tetragonal MgAl$_{2}$Te$_{4}$ [I-4, No. 82] was studied in HSE06, where its calculated least direct gap equals 2.98 eV.
monoclinic Ba$_{3}$Cr$_{2}$MnRu$_{3}$H$_{18}$ [Cc, No. 9] was studied in r²SCAN, where its density equals 4.79 g/cm³, its energy above competing phases equals 22 meV/atom and its cohesive energy equals 3.20 eV/atom.
orthorhombic TaAsTe [Immm, No. 71] was studied in r²SCAN, where its volume equals 21.2 Å³/atom.
orthorhombic Ga$_{2}$MoO$_{5}$ [Pnnm, No. 58] was studied in r²SCAN, where its density equals 5.18 g/cm³, its energy above competing phases equals 100 meV/atom and its cohesive energy equals 5.18 eV/atom.
Within r2SCAN+rVV10, orthorhombic Pd$_{5}$As$_{3}$ [Pmmn, No. 59] is found to have an energy of formation of -0.33 eV/atom.
monoclinic Bi$_{2}$Ge$_{2}$S$_{5}$ [P2$_{1}$/m, No. 11] was studied in r2SCAN+rVV10, where its energy of formation equals -0.32 eV/atom.
Within r²SCAN, the (100) face of tetragonal Mn$_{2}$IrAl [P4/mmm, No. 123] is found to have a surface energy of 1.94 J/m2.
hexagonal Cu$_{3}$Ta$_{7}$O$_{19}$ [P6$_{3}$/m, No. 176] was studied in r²SCAN, where its calculated band gap equals 1.40 eV.
Within r²SCAN, rhombohedral MgCuZn$_{3}$ [R3m, No. 160] is found to have an energy of formation of -0.12 eV/atom.
orthorhombic ScMoO$_{4}$ [Pbcn, No. 60] was studied in derived from the RPA on the spins' coupling (on r2SCAN+U's orbitals) (remark: too small to rank the orders), where its lead of the best antiparallel order over parallel spins by the RPA equals 1 meV per magnetic atom.
Within r2SCAN+DMFT at 600 K with U = 6.3 eV and a fixed double counting, monoclinic Fe$_{6}$SiB [P2$_{1}$/m, No. 11] (u: 6.3, double counting: fixed, bands: r2scan, kelvin: 600) is found to have a magnetic ions' share of the states at the poorer edge of the gap by DMFT, taken as 0 if there is no gap or a wide band sets it of 0.00 %.
Within r2SCAN+U, rhombohedral Co$_{2}$MnSiO$_{6}$ [R3, No. 146] is found to have a largest atomic moment of 2.58 μB, a magnetisation of 0.37 T and a lead of parallel spins over the best other order of -42 meV per magnetic atom.